DFT results

transition-state theory on rev-vdW-DF2//r²SCAN+rVV10 run on clean ruthenium (0001) surface, reaction AlMe2* → AlMe* + Me* (further dissociation; following AlMe3 → AlMe2* + Me*; the grafted Al is bonded to three Ru of the surface), 1.01 nm² surface cell (remark: not checked against measurements; a higher saddle may lie on the way; a ligand had already left the adsorbed group, unlike in the equation; the starting fragment isn't quite the equation's; the surface rearranged as it relaxed) finished: log10 of the rate constant of crossing the barrier in s⁻¹ (100 °C) = -0.3, log10 of the rate constant of crossing the barrier in s⁻¹ (200 °C) = 2.1, log10 of the rate constant of crossing the barrier in s⁻¹ (300 °C) = 3.7, log10 of the rate constant of crossing the barrier in s⁻¹ (400 °C) = 4.9